{"compound": "ZnIn2GeO6", "space_group": "C2/m", "system": "neutral Zn vacancy, 40-atom cell, from the pure elements", "method": "HSE06", "remark": "doubtful: it includes the strain energy of another functional's geometry", "E_f [eV]": 7.14}